{"formula": "AgZn2InO4", "sg": "I-42m", "xc": "r2SCAN meta-GGA", "heat of formation [eV/atom]": -1.28}
{"formula": "Cs3BS2O", "sg": "Pm", "xc": "DFT (PBEsol)", "heat of formation [eV/atom]": -1.37}
{"formula": "intermetallic Zr4AgZn3", "sg": "P4/mmm", "xc": "PET-OMat-S (machine-learned potential)", "heat of formation [eV/atom]": -0.22}
{"formula": "titanium molybdenum nitride (TiMoN2)", "sg": "Pnnm", "xc": "OFR2", "remark": "doubtful: it includes the strain energy of another functional's geometry", "heat of formation [eV/atom]": -1.21}
{"formula": "LiAgMoO4", "sg": "I-4", "xc": "RPA@r2SCAN", "heat of formation [eV/atom]": -1.66}
{"formula": "Ge2SnTe4", "sg": "C2/m", "xc": "HSE06 hybrid DFT", "heat of formation [eV/atom]": -0.06}
{"formula": "Ta2MoAu", "sg": "Fm-3m", "xc": "MACE-MPA-0 (machine-learned potential)", "heat of formation [eV/atom]": 0.03}
{"formula": "InAl2PAs2", "sg": "I-4m2", "xc": "r2SCAN meta-GGA", "heat of formation [eV/atom]": -0.56}
{"formula": "lanthanum zirconium nitride (LaZrN2)", "sg": "R-3m", "xc": "DFT (PBEsol)", "heat of formation [eV/atom]": -1.70}
{"formula": "potassium beryllium antimonide (KBeSb)", "sg": "P-6m2", "xc": "RPA@r2SCAN", "heat of formation [eV/atom]": -0.37}
{"formula": "KRbAl2Si2", "sg": "P4mm", "xc": "mBEEF", "heat of formation [eV/atom]": -0.12}
{"formula": "ordered Cs0.5Rb0.5O", "sg": "Imm2", "xc": "MS-PBEl", "heat of formation [eV/atom]": -0.99}
{"formula": "intermetallic Ta3Al5", "sg": "Cmmm", "xc": "DFT-LDA", "remark": "doubtful: it includes the strain energy of another functional's geometry", "heat of formation [eV/atom]": -0.21}
{"formula": "WMoSi4C6", "sg": "P3m1", "xc": "TM", "heat of formation [eV/atom]": 0.08}
{"formula": "TiHfCAs", "sg": "P63mc", "xc": "r2SCAN-L", "heat of formation [eV/atom]": -1.00}
{"formula": "Na3AgI3Br", "sg": "Pm-3m", "xc": "DFT-LDA", "remark": "doubtful: it includes the strain energy of another functional's geometry", "heat of formation [eV/atom]": -1.27}
{"formula": "CuAgAl2Se2Te2", "sg": "P1", "xc": "TM", "heat of formation [eV/atom]": -0.36}
{"formula": "ordered Mg0.5Hg0.5Te", "sg": "Pmn21", "xc": "HSE06 hybrid DFT", "heat of formation [eV/atom]": -0.65}
{"formula": "TiTa3C2P2", "sg": "P3m1", "xc": "optPBE-vdW", "heat of formation [eV/atom]": -0.89}
{"formula": "PdAl", "sg": "P213", "expt.": "PdAl (phase not stated): formation enthalpy = -39 kcal/mol (298 K)", "xc": "DFT (PBEsol)", "heat of formation [eV/atom]": -0.94}
{"formula": "RbYF4", "sg": "P4/mmm", "xc": "r2SCAN meta-GGA", "heat of formation [eV/atom]": -4.00}
{"formula": "Cs3KAu2As2", "sg": "Pm", "xc": "PBEsol+D3(BJ)", "heat of formation [eV/atom]": -0.48}
{"formula": "In3Ga3Sb5As", "sg": "P3m1", "xc": "PET-OMat-S (machine-learned potential)", "heat of formation [eV/atom]": -0.13}
{"formula": "LaMnAs", "sg": "P4/nmm", "xc": "DFT-LDA", "remark": "doubtful: it includes the strain energy of another functional's geometry", "heat of formation [eV/atom]": -0.61}